| compound | symmetry | system | method | remark | result |
|---|---|---|---|---|---|
| B-tantalum pentoxide | C2/c, monoclinic | Pd_Ta center, growth conditions chosen to minimise the dopant's formation energy, chemical potentials of -0.08 eV (Pd) and -8.07 eV (Ta) referenced to the elements | r²SCAN with HSE06 band edges | an unsure finite-size correction; not checked against measurements | formation energy at the VBM for charge state -5 18.81 eV |
| Ge4SeS3 | P-1, triclinic | Ru_i center, chemically ordered alloy, growth conditions giving the lowest formation energy, Δμ(Ru) = -1.02 eV with respect to elemental Ru | r²SCAN+rVV10 with HSE06 band edges | a lower state may be missing; an unsure finite-size correction; not checked against measurements | formation energy at the VBM for charge state +4 1.51 eV |
| rutile germanium dioxide | - | K_Ge center, growth conditions chosen to minimise the dopant's formation energy, chemical potentials of -3.05 eV (K) and -3.25 eV (Ge) referenced to the elements | r²SCAN with HSE06 band edges | not converged with the cell's size; not checked against measurements | formation energy at the VBM for charge state -3 15.70 eV |
| cubic gallium phosphide | - | Sr_Ga center, atoms exchanged with reservoirs of the pure elements | HSE06 | not converged with the cell's size; not checked against measurements | formation energy at the VBM for charge state +1 1.82 eV |
| Al7BN8 | Cm | Si on N's site, an ordered alloy, on the 2a site with 1 B + 3 Al neighbours at a mean 1.83 Å, with the pure elements as reservoirs | HSE06 | an unsure finite-size correction; not checked against measurements | formation energy at the VBM for charge state +5 -3.65 eV |
| Aurivillius-phase SrBi2Ta2O9 | Cmc21 | interstitial Au, in the growth that favours it most, with chemical potentials relative to the elements of 0 eV for Au | r²SCAN with HSE06 band edges | a lower state may be missing; an unsure finite-size correction; not checked against measurements | formation energy at the VBM for charge state +5 -4.39 eV |
| MgZn3Se4 | P-43m, cubic | Gd_Mg center, ordered alloy, μ(Gd) = 0 eV, μ(Mg) = 0 eV, with μ = 0 for each pure element | r²SCAN with HSE06 band edges | the guest's 4f shell is frozen; not checked against measurements | formation energy at the VBM for charge state +1 -2.10 eV; formation energy at the VBM for charge state -1 3.64 eV; E_form (EF at midgap) -0.78 eV |
| magnesium aluminate spinel | Fd-3m, cubic | W_i center, dopant-favourable growth limit, μ_W − μ_W(elemental) = 0 eV | r²SCAN with HSE06 band edges | a lower state may be missing; an unsure finite-size correction; not checked against measurements | formation energy at the VBM for charge state +4 -5.65 eV; formation energy at the VBM for charge state +3 -2.98 eV; formation energy at the VBM for charge state -4 41.52 eV; E_form (EF at midgap) 7.79 eV |
| WO3 (tungsten trioxide) | P2_1/c, monoclinic | Ar_i center, dopant-favourable growth limit, μ_Ar − μ_Ar(elemental) = 0 eV | r²SCAN with HSE06 band edges | a lower state may be missing; not checked against measurements | formation energy at the VBM for charge state 0 2.50 eV; E_form (EF at midgap) 2.50 eV |
| Zn4SeS3 | P-43m | F on Se's site, an ordered alloy, in the growth that favours it most, with chemical potentials relative to the elements of -3.9 eV for F and -1.7 eV for Se | r²SCAN with HSE06 band edges | not checked against measurements | formation energy at the VBM for charge state +1 -0.48 eV; formation energy at the VBM for charge state -1 4.19 eV; E_form (EF at midgap) 1.04 eV |
| YAl3N4 | Cm, monoclinic | Se_N center, chemically ordered alloy, host site 2a with 4-fold Al coordination, d_avg = 2.02 Å, in the growth limit that most favors the defect, μ_Se = -3.08 eV and μ_N = -2.89 eV vs. the elements | r²SCAN with HSE06 band edges | not converged with the cell's size; the host itself is unstable; the chemical potentials are unsure; not checked against measurements | formation energy at the VBM for charge state -1 5.64 eV |
| ScAl7N8 | Cm, monoclinic | Ag_Al center, chemically ordered alloy, host site 2a with 4-fold N coordination, d_avg = 1.91 Å, in the growth limit that most favors the defect, μ_Ag = 0 eV and μ_Al = -2.23 eV vs. the elements | r²SCAN with HSE06 band edges | the host itself is unstable; the chemical potentials are unsure; an unsure finite-size correction; not checked against measurements | formation energy at the VBM for charge state +4 4.27 eV |